{"formula": "interstitial O near the interface of SiO2 on 4H-SiC(11-20)", "case": "1.7 Å into the 4H-SiC from interface 2, bonded to 3 Si at charge +2, bonded to 1 C + 1 Si at charge -2", "xc": "HSE", "remark": "one site in one model; shallow levels aren't counted; includes a wider rearrangement of the stack; the defect moves or rebonds away from this site", "thermodynamically stable charge state with EF at the 4H-SiC valence band maximum [e]": 2, "stable defect charge in the n-type limit (EF = E_CBM) of 4H-SiC [e]": -2}
{"formula": "SiHCl3* → SiHCl2* + Cl* over Si-terminated NiSi2(111) in the presence of 5.2 CH2CHCH2 per nm²", "case": "1.15 nm² cell", "xc": "harmonic transition-state theory on rev-vdW-DF2", "remark": "this method missed its lab check on clean surfaces' barriers; the layer has a lower arrangement that the search missed; the surface itself rearranges; the search may have missed a lower arrangement of the layer; the barrier may be too low, as DFT didn't follow the whole path", "common logarithm of the reaction probability per surface collision from the gas phase at 300 °C, layer blocking not included": -18.3}
{"formula": "reaction SiH3N(CH3)2* → N(CH3)2* + SiH3* on Ni-terminated δ-Ni2Si(100) (axes b < a < c) precovered with 2.9 PF3 per nm²", "case": "1.05 nm² cell", "xc": "harmonic transition-state theory on r2SCAN+rVV10//rev-vdW-DF2", "remark": "the same calculation in rev-vdW-DF2 missed its lab check on clean surfaces' barriers; the layer rearranges into a higher form than its reference, and a lower one may exist; an adsorbed state may be short-lived; it may split as it lands; may be too fast, as any rise to the separated fragments isn't counted", "log10(k1/s⁻¹), forward step, T = 200 °C": 4.6, "log10(k1/s⁻¹), forward step, T = 300 °C": 6.1, "log10(k1/s⁻¹), forward step, T = 400 °C": 7.1}
{"formula": "N-terminated (10-11) surface of epsilon-phase TaN containing one Pd-on-Ta point defect at a depth of 0.9 Å", "xc": "RPBE on rescaled rev-vdW-DF2 geometries", "remark": "the same calculation in rev-vdW-DF2 missed its lab check on pure metals; a host atom moved far off its site", "reaction energy ΔE for host + Pd(s) → Pd-substituted host + Ta(s) [eV]": 1.75, "seg. energy (ref. like site at depth 3.3 Å, negative favors this site) [eV]": -1.70}
{"formula": "interstitial H atom near the interface of an Al2O3 layer on Si(001)", "case": "0.2 Å into the amorphous Al2O3 from interface 1, the upper (001) face of Si against Al2O3, bonded to 1 O at charge +1, bonded to 1 Si at charge -1", "xc": "HSE", "remark": "one site in one model; a metastable level; its rebonding leaves an atom further out short of a bond; this method missed its lab check", "ε(0/-1) − E_VBM, Si [eV]": 0.42, "EC − Et (0/-1, Si) [eV]": 0.70, "Et − Ev (0/-1), a-Al2O3 [eV]": 2.63, "E_CBM(a-Al2O3) − ε(0/-1) [eV]": 2.81}
{"formula": "α-cristobalite SiO2(101) surface with 4.9 single silanol groups/nm²", "case": "reaction O-WF5* + MeOH → O-WF4(OMe)* + HF (co-reactant's ligand exchange; following O-H* + WF6 → O-WF5* + HF; the grafted W is bonded to one O of the surface), 1.63 nm² cell", "xc": "r2SCAN+rVV10", "remark": "this method missed its lab check on barriers", "energy barrier relative to the adsorbed reactants [eV]": 0.85, "transition-state energy relative to the separated reactants [eV]": 0.01, "Ea,rev (from adsorbed products) [eV]": 0.71}
{"formula": "gaseous RhH(hfac)Cl(CO)", "case": "hfac: hexafluoroacetylacetonate", "xc": "ωB97X-D3(BJ)", "molecular dipole moment [D]": 3.00}
{"formula": "cubic indium oxide", "case": "fluorine interstitial defect paired with substitutional molybdenum on the indium site (F_i–Mo_In), charge +1, spin 1/2, on the In site with 6 O at a mean 2.19 Å, about C1 symmetry, nucleus: F with 1 Mo at 2.07 Å, 2 In at 2.21 to 2.37 Å and 2 O at 2.30 to 2.36 Å, part of the defect, 2.07 Å from the atom with the most spin", "xc": "PBEsol on HSE06 geometries", "remark": "in a test radical the isotropic part was over 25% off the all-electron value", "isotropic ¹⁹F hyperfine coupling constant [MHz]": 8.77, "anisotropic hf coupling A_aniso of ¹⁹F (A∥ = A_iso + 2A_aniso) [MHz]": 21.0}
{"formula": "fluorinated wurtzite ZnO(10-10), with 11.9 F per nm²", "case": "surface Zn atom (bonded to 2 F and O, and to I of the adsorbate; 1.3 Å below the adsorbate-free surface's top heavy atom) beside reacted SiH2I2 (split into FH2ISi (with F from the slab, with no bond to the surface) and I (on Zn)), coverage 0.75 per nm²", "xc": "r2SCAN on r2SCAN+rVV10 geometries", "remark": "the surface is metastable, as it has a lower form; other products may be lower", "net Bader charge of the zinc atom in the ground state [e]": 1.26, "atoms-in-molecules (AIM) charge on Zn with the core vacancy present and its charge counted [e]": 1.79}
{"formula": "amorphous In-Ga-Zn oxide (In:Ga:Zn = 2:3:1)", "case": "O atom (bonded to 1 In and 2 Ga; 3.51 Å from the defect) at interstitial H (charge +1; as a hydroxyl; nearest metals Ga at 2.3 Å, Ga at 2.5 Å, Ga at 2.5 Å, Ga at 2.9 Å and Zn at 3.0 Å)", "xc": "r²SCAN", "remark": "such values missed their lab check; a learned potential made the glass; includes a lasting rearrangement of the glass", "¹⁷O C_Q [MHz]": 5.19, "quadrupolar asymmetry parameter ηQ": 0.32}
{"formula": "silicon carbide", "sg": "P6_3mc", "case": "N_i at the C-terminated core of the 30° Shockley partial of a basal-plane dislocation, 4H polytype, Burgers vector 1/3⟨1-100⟩, line along ⟨11-20⟩, glide plane (0001), core structure: glide set, with its core atoms paired along the line, one defect per 12.3 Å of line", "xc": "HSE06 on r2SCAN geometries", "remark": "the same calculation in r2SCAN missed its lab check in Si; the core shifts or is rebuilt, so it depends on the defects' spacing", "binding energy to the dislocation (positive = attractive) for a mid-gap Fermi level, charge state +1 at the core and 0 in the bulk [eV]": 3.31, "dislocation binding energy of the defect with charge +1, positive if attractive [eV]": 3.92, "dislocation binding energy of the defect with charge -1, positive if attractive [eV]": 3.27}
{"formula": "CrSi2", "sg": "P6222", "case": "C40 structure, in tension along [10-10], other stresses relaxed", "xc": "r²SCAN", "Cr-Si bond length (most elongated bond of this type) under a tensile strain of 0% [Å]": 2.525, "Cr-Si bond length (most elongated bond of this type) under a tensile strain of 1% [Å]": 2.553, "Cr-Si bond length (most elongated bond of this type) under a tensile strain of 2.5% [Å]": 2.597, "Cr-Si bond length (most elongated bond of this type) under a tensile strain of 5% [Å]": 2.674, "Cr-Si bond length (most elongated bond of this type) under a tensile strain of 7.5% [Å]": 2.755, "Cr-Si bond length (most elongated bond of this type) under a tensile strain of 10% [Å]": 2.839}
{"formula": "reaction Al(CH3CH(CH2)CH3)2(Me-amd)* → Al(CH3CH(CH2)CH3)(Me-amd)* + CH3CH(CH2)CH3* on Al/Cu-terminated θ-CuAl2(101)", "case": "Me-amd: N,N'-dimethylacetamidinate", "xc": "r2SCAN+rVV10//rev-vdW-DF2", "remark": "this method puts whole depositions too far uphill", "reaction energy relative to isolated adsorbed species, without coadsorbate interactions [eV]": -0.48}
{"formula": "decomposition of surface-bound CH3C(CH2)OH to surface-bound CH3C(CH)OH and hydrogen adatom on Pt(111)", "xc": "r2SCAN+rVV10//rev-vdW-DF2", "remark": "not checked against measurements", "reaction energy relative to isolated adsorbed species, without coadsorbate interactions [eV]": -0.16}
{"formula": "HF2⁻-mediated Si–O bond scission in aqueous SiF3-OAl(OH)2(H2O) (a molecular model of aluminum silicate)", "case": "3 further explicit waters, etchant at 1 mol/L, associative path", "xc": "ωB97M-V/SMD//B3LYP-D4", "remark": "this method missed its lab check; another path, with a much lower barrier, may be taken instead; the metal has fewer neighbors than in many solids, so may react far more easily than its film; the metal may hold too few waters; forms with a further bridge, which can be much lower, were left out", "Gibbs free energy of activation ΔG‡ at 25 °C for the greatest climb from the reactants or any previously reached minimum [kJ/mol]": 44.9, "log10 of the reaction rate per bond in 1/s from the Eyring equation at 25 °C with 1 M etchant": 4.9}
{"formula": "WF6 adsorbed on GaAs(100)-(2×2), ending in As dimers with one H each", "case": "coverage 0.78 per nm², intact", "xc": "r2SCAN+rVV10", "total Bader charge summed over the adsorbate atoms, net of nuclear charge [e]": -0.48, "adsorption-induced vacuum level shift [eV]": 0.79}
{"formula": "gaseous MoCl5(NH2)", "case": "name: amidopentachloromolybdenum", "xc": "G0W0@ωB97X-D3(BJ)//ωB97X-D3(BJ)", "remark": "not checked against measurements", "IE of occupied level 1, numbered from the top with degenerate levels merged [eV]": 10.6, "IE of occupied level 2, numbered from the top with degenerate levels merged [eV]": 10.9, "IE of occupied level 3, numbered from the top with degenerate levels merged [eV]": 11.2, "IE of occupied level 4, numbered from the top with degenerate levels merged [eV]": 11.4, "IE of occupied level 5, numbered from the top with degenerate levels merged [eV]": 12.0, "IE of occupied level 6, numbered from the top with degenerate levels merged [eV]": 12.9}
{"formula": "gas-phase ion-pair formation e⁻ + Mg(OH)(hfac) → Mg(hfac)⁺ + OH⁻ + e⁻", "case": "hfac: hexafluoroacetylacetonato", "xc": "PBE0-D3(BJ)//ωB97X-D3(BJ)", "remark": "not checked against measurements", "thermodynamic threshold energy at 0 K [eV]": 9.85}
{"formula": "Si0.5Ge0.5(100)-(2×1), with one H on each dimer atom, then modified (added O: 0.8 per nm²)", "case": "recoil ejection of SiH from the surface, kick along the outward normal to the group SiH as a whole, which has 1 Si-Si, 1 Si-Ge and 1 Si-O bonds to the surface and whose Si lies 1.38 Å below the highest atom, 1.22 nm² cell at 0 K, one trajectory after a recoil of 11.85 eV", "xc": "r2SCAN molecular dynamics", "magnetic moment summed over the atomic spheres of the SiH at 74.5 fs [Bohr magnetons]": 0.24}
{"formula": "hydroxylated (0001) slab of hexagonal La2O3 bearing 10.0 OH per square nanometer of surface", "case": "reaction OH* + EtSH → SEt* + H2O (surface group's replacement), 1.20 nm² cell", "xc": "ωB97M-V//r2SCAN+rVV10", "remark": "not checked against measurements; a barrierless path may exist; a higher saddle may lie on the way; a lower path may exist; the product isn't quite the equation's; the saddle covers only a later part of the step; the saddle covers only part of the step", "ΔE‡_rev (referenced to an intermediate) [eV]": 0.11}
{"formula": "cation–anion co-doped tetragonal HfO2 (P42/nmc) with La on 3.12% of cation sites and H on 1.56% of anion sites", "case": "stress-free, one quasi-random Hf31LaO63H cell", "xc": "r2SCAN+rVV10", "remark": "not checked against measurements; the tetragonal cell is distorted, and is tetragonal only on average; the cell is held, and may deform if free", "⟨ε∞⟩": 4.76}
{"formula": "amorphous In-Ga-Zn-O (In:Ga:Zn = 3:2:1)", "case": "Ga atom (bonded to 5 O at 1.82 to 2.05 Å), defect-free, quenched sample 7", "xc": "HSE06 on r2SCAN geometries", "remark": "such values missed their lab check; a learned potential made the glass", "gallium-71 quadrupolar coupling C_Q [MHz]": 11.3}
{"formula": "diamond-cubic germanium", "case": "platinum at a substitutional site (Pt_Ge), at the measured lattice, charge -1, spin 1/2, about Cs symmetry, nucleus: Ge with 1 Pt at 2.37 Å and 3 Ge at 2.40 to 2.49 Å, 2.37 Å from the atom with the most spin", "xc": "r2SCAN on HSE06 geometries", "remark": "sensitive to the k-mesh", "site spin magnetisation (Voronoi-cell integration) [electrons]": -0.003}
{"formula": "polar orthorhombic (Pca21) ZrO2 with Ge on 3.12% of the cation sites and Ti on 3.12% of the cation sites", "case": "stress-free, one quasi-random Zr30GeTiO64 cell, uniform polarization reversal with oxygen crossing the cation planes, through Pbcm", "xc": "r2SCAN+rVV10", "anion switching displacement relative to the cations (mean) [Å]": 0.754, "effective charge per anion over the polarisation reversal path [e]": -2.03}